First-principles data

zirconium hafnium silicide ZrHf₃Si₈ [C222] by SevenNet-l3i5 (machine-learned potential) => volume 16.2 A^3/atom
Cd2Zn3S5 [R3m], -3% biaxial strain in the (11-20) plane by WC => hole effective mass mh* harmonically averaged over directions 0.452 m0, elastic strain energy 12.35 meV/atom, mean in-plane stress (negative in compression) -2.945 GPa
lead aluminum zirconium oxide PbAl₂ZrO₆ [P4/mmm] by DFT (PBE) => calculated smallest valence-to-conduction band gap at the same k-point 2.664 eV
CaF2-type nickel disilicide, uniaxial [001] strain of -1.5% by DFT (PBEsol) => D(E) averaged from about 0.2 eV below to about 0.2 eV above EF 0.298 states/eV per atom, Fermi-surface average of vF 6.569 10⁵ m/s, elastic strain energy 0.693 meV/atom, applied uniaxial stress (σ > 0 for tension) -1.333 GPa
ilmenite-type MnCoO₃, uniaxial [0001] strain of +3% by DFT (PBEsol) => D(E) averaged from about 0.2 eV below to about 0.2 eV above EF 0.549 states/eV per atom, largest on-site spin moment 2.537 μ_B, elastic strain energy 5.283 meV/atom, applied uniaxial stress (σ > 0 for tension) 6.577 GPa
sodium palladium nickel germanide Na₂Pd₃Ni₃Ge₄ [P6/mmm] by DFT (PBE) => volume 16.8 A^3/atom
LiGaS2 [P-3m1] by DFT (PBEsol) => static k value 20.8
C15 Pt₂La by DFT (PBEsol) => D(E) averaged from about 0.2 eV below to about 0.2 eV above EF 0.365 states/eV per atom